vdW-DF3-opt1 gives Sn2PbSi5 in P-42m an electronic density of states near the Fermi level (within about 0.2 eV) of 0.021 states/eV per atom.

HSE03+SOC gives ZrAs (zirconium monoarsenide) in #194 (atoms initially in the NiAs-type arrangement) an electronic density of states near the Fermi level (within about 0.2 eV) of 0.508 states/eV per atom and a mean carrier speed at the Fermi energy of 4.489 10⁵ m/s.

DFT-HSE06 gives Lu2Mg in P63/mmc an electronic density of states near the Fermi level (within about 0.2 eV) of 0.771 states/eV per atom, a polycrystalline shear modulus in the Voigt-Reuss-Hill approximation of 30.36 GPa, a Young's modulus E in the Hill approximation of 73.72 GPa, a C11 of 82.17 GPa, a C12 of 24.20 GPa and a C13 of 18.85 GPa.

rMS-RPBEl predicts that CuIn in P63/mmc (+3% uniaxial strain along [1-100]) has an electronic density of states near the Fermi level (within about 0.2 eV) of 0.424 states/eV per atom, a mean carrier speed at the Fermi energy of 10.51 10⁵ m/s, a strain energy of 1.747 meV per atom and a uniaxial stress σ (positive in tension) of 1.242 GPa.